First-principles data

AgCu2SbTe4 (I-42m) was studied in r2SCAN+rVV10, where its colour parameter L* equals 70, its redness (a*) equals -2, its yellowness (b*) equals 7 and its chroma C* equals 7.
CoGeAsO6 (C2/c) was studied in r2SCAN+U, where its electron effective mass m* along a direction tilted 2° from the reciprocal axis a* equals 4.1 m₀, its conduction-band effective mass along b equals 5.8 m₀ and its electron effective mass in a direction tilted 2 degrees from the c axis equals 34 m₀.
Within r2SCAN, PtAgF6 (C2/m) is found to have an electron effective mass along c of 2.9 m₀ and a conduction-band effective mass along b of 9.8 m₀.
Within r2SCAN+rVV10, SnBeAg2Se4 (I-42m) is found to have an incompressibility of 59 GPa.
Within r2SCAN+rVV10, C14H8CuN4S2 (C2/c) is found to have a modulus of the sulfur nuclear quadrupole coupling e²Qq/h of 34.8 MHz and a highest S NQR frequency of 17.4 MHz.
NbRhFeO6 (P4_2nm) was studied in r2SCAN+U, where its dNN(Nb–O) equals 1.96 Å, its dNN(Rh–O) equals 1.96 Å and its dNN(Fe–O) equals 1.98 Å.
MoF4 (Fmmm) was studied in r2SCAN+U+rVV10 shifted to the HSE06 gap, where its calculated blueshift of the absorption onset from the bandgap equals 1.35 eV, its threshold energy for direct absorption of 10 per micrometer equals 3.42 eV, its direct contribution to the absorption coefficient at 589 nm equals 0.00 per μm and its theoretical maximum power conversion efficiency of a 0.5 μm thick solar cell from direct absorption equals 2.0 %.
Within r2SCAN, RuLaCa2O6 (P-1) is found to have an elastic stiffness C11 of 219 GPa, an elastic stiffness C12 of 120 GPa, an elastic stiffness C13 of 92.2 GPa, an elastic stiffness C22 of 223 GPa, an elastic stiffness C23 of 84.6 GPa and an elastic stiffness C33 of 235 GPa.
VSeCl (C2/m) was studied in r2SCAN+rVV10, where its conduction-band effective mass along b equals 2.5 m₀, its electron effective mass in a direction tilted 2 degrees from the c axis equals 3.3 m₀ and its electron effective mass m* along a direction tilted 2° from the reciprocal axis a* equals 30 m₀.
quadruple perovskite Ru4Cu3NaO12 was studied in r2SCAN+U, where its E_f equals -1.20 eV atom⁻¹.
C12H10O4 (P-1) was studied in r2SCAN+rVV10 shifted to the HSE06 gap, where its index of refraction at 32° to the a-axis for a wavelength of 589 nm equals 1.53, its refractive index at 589 nm for light polarized at 51° to b equals 2.02 and its refractive index at 589 nm for light polarized at 39° to b equals 2.29.
Within r2SCAN, Au2CuTa (P4/mmm) (remark: metallic, and in good metals electrons carry most of the heat) is found to have a bulk-to-shear modulus ratio of 3.41, a longitudinal sound velocity vL of 3.90 km s⁻¹, a transverse wave speed cT of 1.79 km s⁻¹, a vm of 2.02 km s⁻¹, a Debye temperature TD of 239 K and a κ_min of 0.66 W/m-K.